Simulation summary

| Formula | Space group | Case | Method | Remark | Result |
|---|---|---|---|---|---|
| gas-phase reaction MoCp(allyl)(CO)2 + H2 → Mo(allyl)H(CO)2 + CpH | - | - | ωB97M-V//PBE0-D3(BJ) | not checked against measurements; the saddle lies below the separated products; oxidative addition wasn't searched | activation enthalpy at 298 K (one step, from separated reactants) 241.1 kJ/mol; Gibbs energy of activation at 298 K and 1 bar (one step, from separated reactants) 272 kJ/mol; Gibbs energy of activation at 500 K and 1 bar (one step, from separated reactants) 294 kJ/mol; Gibbs energy of activation at 700 K and 1 bar (one step, from separated reactants) 317 kJ/mol |
| antipolar orthorhombic (Pbca) HfO2 | - | clamped to the polar phase's (011) plane at 0% biaxial strain, in its own lowest orientation | r2SCAN+rVV10 | - | volume per cation site 32.96 Å³; mean in-plane stress (positive if tensile) 1.0 GPa |
| TiSi2 | Fddd | S trapped at a vacancy of Si | r²SCAN | not checked against measurements | log10 of the vacancies per host atom needed to trap half of the S (100 °C) -66.8; log10 of the vacancies per host atom needed to trap half of the S (400 °C) -37.1; log10 of the vacancies per host atom needed to trap half of the S (800 °C) -23.3 |
| aqueous equilibrium [MoO3(OH)]⁻ + C9H7NO ⇌ [MoO3(C9H6NO)(H2O)]⁻ | - | ligand, in any protonation state: 8-hydroxyquinolinate | PBE0-D3(BJ)/SMD//B3LYP-D4 with 12 explicit outer waters | not checked against measurements, and ωB97M-V/SMD's mean absolute error on binding constants is 1.8 log units | log10 of the equilibrium constant at 25 °C 3.2 |
| methyl-terminated amorphous SiO2 with residual OH (2.8 Si-CH3 and 1.4 OH per nm²), a model of SiOCH | - | reaction C3H9OSi* + H* → C3H10OSi at a full inhibitor layer of hexamethyldisilazane (bound by SiMe3(NHSiMe3) + H* → SiC3H9* + SiC3H11N; 0.7 per nm²), 1.45 nm² cell | ωB97M-V//r2SCAN+rVV10 | r2SCAN+rVV10 missed its lab check on layers' densities and losses; from a constrained structure, not a true saddle; one patch of a glass that a learned potential made; the products lie above the transition state; the saddle may be that of another motion; the slab may have a lower form | activation barrier 5.59 eV |
| a-In-Ga-O (cation ratio In:Ga = 1:1) | - | In atom (bonded to 4 O; 3.20 Å from the defect) at an O vacancy holding one H (charge +1; as H on metal; the missing O was bonded to 3 In and 1 Ga; nearest metals Ga at 1.9 Å, In at 2.2 Å, In at 2.5 Å, In at 2.8 Å and In at 3.2 Å) | LAK on r2SCAN geometries | such values missed their lab check, which had only other elements; a learned potential made the glass | quadrupole coupling C_Q of ¹¹⁵In 269 MHz |
| gas-phase fragmentation of the MoS3⁻ anion to S⁻ and neutral MoS2 | - | - | ωB97M-V//ωB97X-D3(BJ) | not checked against measurements; unsure, as CCSD(T) disagrees | dissociation energy at 0 K 5.54 eV |
| Br-covered Ge(001)-2×1 | - | reaction H2(g) + Br* → H* + HBr(g) (exchange with a surface group; the two bonds swap partners) at a surface Ge atom, 2.56 nm² cell | RPBE//r2SCAN+rVV10 | not checked against measurements | adsorption energy before reaction (negative if bound) 0.02 eV; reaction energy (from the separated reactants to the separated products) 0.42 eV; reaction energy (from the separated reactants to the adsorbed products, before desorption) 0.45 eV; desorption energy of the gaseous product -0.03 eV |